According to a collision-limit estimate on PBE0-D3(BJ), the gas-phase reaction SnH3(SiH3) → SnH3 + SiH3 (remark: not checked against measurements) has a log10 of an upper bound on the high-pressure rate constant in s⁻¹ (200 °C) of -12.3, a log10 of an upper bound on the high-pressure rate constant in s⁻¹ (300 °C) of -7.1 and a log10 of an upper bound on the high-pressure rate constant in s⁻¹ (400 °C) of -3.4.

At the a collision-limit estimate on ωB97M(2)//PBE0-D3(BJ) level, the gas-phase reaction [LuCl3]2 → 2 LuCl3 (remark: not checked against measurements) shows a log10 of an upper bound on the high-pressure rate constant in s⁻¹ (200 °C) of -6.7, a log10 of an upper bound on the high-pressure rate constant in s⁻¹ (300 °C) of -2.3 and a log10 of an upper bound on the high-pressure rate constant in s⁻¹ (400 °C) of 0.8.

At the a collision-limit estimate on CCSD(T)//PBE0-D3(BJ) level, the gas-phase reaction La(NMe2)3 → La(NMe2)2 + NMe2 (remark: not checked against measurements) shows a log10 of an upper bound on the high-pressure rate constant in s⁻¹ (200 °C) of -16.9, a log10 of an upper bound on the high-pressure rate constant in s⁻¹ (300 °C) of -10.5 and a log10 of an upper bound on the high-pressure rate constant in s⁻¹ (400 °C) of -6.0.

According to a collision-limit estimate on ωB97M-V//PBE0-D3(BJ), the gas-phase reaction LaCp2F → LaCp2 + F (remark: not checked against measurements) has a log10 of an upper bound on the high-pressure rate constant in s⁻¹ (200 °C) of -57.5, a log10 of an upper bound on the high-pressure rate constant in s⁻¹ (300 °C) of -44.7 and a log10 of an upper bound on the high-pressure rate constant in s⁻¹ (400 °C) of -35.7.

According to a collision-limit estimate on ωB97M-V//PBE0-D3(BJ), the gas-phase reaction GeH3(vinyl) → GeH3 + vinyl (remark: not checked against measurements) has a log10 of an upper bound on the high-pressure rate constant in s⁻¹ (200 °C) of -20.6, a log10 of an upper bound on the high-pressure rate constant in s⁻¹ (300 °C) of -13.8 and a log10 of an upper bound on the high-pressure rate constant in s⁻¹ (400 °C) of -9.0.

At the a collision-limit estimate on PBE0-D3(BJ) level, the gas-phase reaction Nb(NtBu)(NEt2)3 → Nb(NtBu)(NEt2)2 + NEt2 (remark: not checked against measurements) shows a log10 of an upper bound on the high-pressure rate constant in s⁻¹ (200 °C) of -16.2, a log10 of an upper bound on the high-pressure rate constant in s⁻¹ (300 °C) of -9.7 and a log10 of an upper bound on the high-pressure rate constant in s⁻¹ (400 °C) of -5.1.

At the a collision-limit estimate on PBE0-D3(BJ) level, the gas-phase reaction HfBr → Hf + Br (remark: not checked against measurements; spin-orbit coupling is treated only roughly) shows a log10 of an upper bound on the high-pressure rate constant in s⁻¹ (200 °C) of -29.0, a log10 of an upper bound on the high-pressure rate constant in s⁻¹ (300 °C) of -21.4 and a log10 of an upper bound on the high-pressure rate constant in s⁻¹ (400 °C) of -16.1.

According to a collision-limit estimate on r2SCAN-D4//PBE0-D3(BJ), the gas-phase reaction Te(SMe)2 → Te(SMe) + SMe (remark: not checked against measurements) has a log10 of an upper bound on the high-pressure rate constant in s⁻¹ (200 °C) of -3.4, a log10 of an upper bound on the high-pressure rate constant in s⁻¹ (300 °C) of 0.5 and a log10 of an upper bound on the high-pressure rate constant in s⁻¹ (400 °C) of 3.2.

According to a collision-limit estimate on ωB97M-V//PBE0-D3(BJ), the gas-phase reaction GeCl3(OSiMe3) → GeCl3 + OSiMe3 (remark: not checked against measurements) has a log10 of an upper bound on the high-pressure rate constant in s⁻¹ (200 °C) of -27.3, a log10 of an upper bound on the high-pressure rate constant in s⁻¹ (300 °C) of -19.1 and a log10 of an upper bound on the high-pressure rate constant in s⁻¹ (400 °C) of -13.3.

According to a collision-limit estimate on ωB97M-V//PBE0-D3(BJ), the gas-phase reaction Mg(OMe)2 → Mg(OMe) + OMe (remark: not checked against measurements) has a log10 of an upper bound on the high-pressure rate constant in s⁻¹ (200 °C) of -25.1, a log10 of an upper bound on the high-pressure rate constant in s⁻¹ (300 °C) of -17.5 and a log10 of an upper bound on the high-pressure rate constant in s⁻¹ (400 °C) of -12.2.

According to a collision-limit estimate on ωB97M(2)//PBE0-D3(BJ), the gas-phase reaction MoCpEt(CO)3 → MoCp(CO)3 + Et (remark: not checked against measurements) has a log10 of an upper bound on the high-pressure rate constant in s⁻¹ (200 °C) of -0.4, a log10 of an upper bound on the high-pressure rate constant in s⁻¹ (300 °C) of 3.2 and a log10 of an upper bound on the high-pressure rate constant in s⁻¹ (400 °C) of 5.7.

According to a collision-limit estimate on r2SCAN-D4//PBE0-D3(BJ), the gas-phase reaction [Zn(SiMe3)2]2 → 2 Zn(SiMe3)2 (remark: not checked against measurements; the dimer is a loose pair) has a log10 of an upper bound on the high-pressure rate constant in s⁻¹ (200 °C) of 12.1.